crystal, symmetry, system, theory, remark, result
N5 Ti3 V1 Zr1, I4mm, -, r2SCAN meta-GGA, -, density of states within about 0.2 eV of the Fermi level 0.431 states/eV per atom; spin polarisation near the Fermi level 9.02 %; largest spin moment on one atom 1.383 μB
WMoTe4, -, sheet, DFT (PBE), -, lattice constant a 3.486 Å; lattice constant b 6.339 Å; mean distance to the nearest neighbour 2.754 Å; height between the outermost atoms 4.165 Å
B5 Ga1 N6, P6̄2m, -, PET-OMAD-S+D3(BJ) (machine-learned potential), -, elastic constant C44 2.24 GPa; Poisson's ratio (Hill average) 0.278
Hf1 Nb3 Si4, Pm, -, DFT (PBE), -, volume 15.9 Å³ per atom
NaMgCrF6, P321, -, PBE+U, -, lattice constant a 8.951 Å; lattice constant c 4.780 Å
MgZnO2, Pmc21, -1% uniaxial strain along [100], rigid-ion Morse (force field), -, "energy relative to the unstrained cell 0.352 meV/atom; uniaxial stress, positive in tension -0.949 GPa"
Ga1 Hg1 Se1 Te1, P4/mmm, -, DFT (PBE), -, density 7.798 g/cm³; mean distance to the nearest neighbour 2.930 Å; lattice constant a 4.163 Å; lattice constant c 5.860 Å; mean distance from the Hg site to its 6 nearest neighbours 2.939 Å
Pb4 S1 Se3, Pmm2, -, DFT (PBE), doubtful: the gap is so narrow that the bands may be inverted, electron effective mass 0.13 electron masses